Simulation summary

Q: What does r2SCAN give for a Ga atom (bonded to 4 O; 3.70 Å from the defect) at an O vacancy (charge 0; the missing O was bonded to 2 In, 1 Ga and 1 Zn; nearest metals Ga at 2.0 Å, Zn at 2.5 Å, In at 2.6 Å, In at 2.9 Å and Zn at 3.3 Å) in reduced-density amorphous InGaZnO4 (ρ = 4.75 g cm⁻³) (remark: not checked against measurements; a learned potential made the glass; with the core hole its sign may differ)?
A: The initial-state Ga 1s binding energy relative to the average for gallium in the defect-free film is -0.20 eV and the Ga 1s BE shift (initial state only, same atom, defective minus pristine) is 0.24 eV.